With DFT (PBE), we obtain for KLaTi2O6 in Pmm2 (on the lattice of KLaHf2O6) a mean electron mass of 1.30 electron masses.
With DFT (PBEsol), we obtain for Zn<sub>2</sub>Mg<sub>2</sub>S<sub>3</sub>Se in P3m1 a mean electron mass of 0.18 electron masses.
Calculations on ZnSn<sub>2</sub>CdO<sub>4</sub> in Imm2 (at 6 GPa) with r2SCAN+D3(BJ) yield a mean electron mass of 0.67 electron masses.
Calculations on matlockite (PbFCl) in P4/nmm (at 4 GPa) with SCAN yield a mean electron mass of 0.41 electron masses.
Calculations on Ga3PAs2 in Cm with PBE+D3(BJ) yield a mean electron mass of 0.05 electron masses.
With mBJ, we obtain for ordered Ga<sub>0.5</sub>Al<sub>1.5</sub>O<sub>3</sub> in Cm a mean electron mass of 0.44 electron masses.
With RPBE, we obtain for Nb<sub>2</sub>ScLaO<sub>8</sub> in I-4 (remark: doubtful) a mean electron mass of 2.10 electron masses.
Calculations on NbTaLi<sub>2</sub>O<sub>6</sub> in R-3 (+1% axial strain along [11-20] at fixed cross-section) with revPBE (remark: doubtful) yield a mean electron mass of 0.61 electron masses.
Calculations on TiZrSr<sub>2</sub>O<sub>6</sub> in Fm-3m (-1% equibiaxial strain in (111)) with DFT (r2SCAN) yield a mean electron mass of 0.62 electron masses.
Calculations on Zn2SnGeO6 in R3 with DFT (r2SCAN) yield a mean electron mass of 0.24 electron masses.
Calculations on CdCaF<sub>4</sub> in P4/nmm with PBE+D3(BJ) yield a mean electron mass of 0.63 electron masses.
Calculations on GeCS<sub>4</sub> in I-4 with DFT (PBEsol) yield a mean electron mass of 0.81 electron masses.
With DFT (PBEsol), we obtain for MgBa<sub>2</sub>Cl<sub>4</sub>I<sub>2</sub> in I4/mmm (at 2 GPa) a mean electron mass of 0.59 electron masses.
Calculations on Ge<sub>2</sub>Sc<sub>2</sub>Te<sub>5</sub> in P-3m1 (uniaxial [1-100] strain of +2%) with optB86b-vdW (remark: doubtful) yield a mean electron mass of 0.48 electron masses.
Calculations on scotlandite (lead sulfite) (+0.75% equibiaxial strain in (010)) with LAK yield a mean electron mass of 0.68 electron masses.
Calculations on BaSrF4 in P4/mmm with DFT (PBEsol) yield a mean electron mass of 0.54 electron masses.